Computed values

formula  symmetry  system  method  density of states within about 0.2 eV of the Fermi level [states/eV per atom]
VTaNb2C4  R-3m, No. 166  -  SG4  0.404
TaVCSe2  P3m1, No. 156  under biaxial strain of +1.5% in the (11-20) plane  OFR2  0.240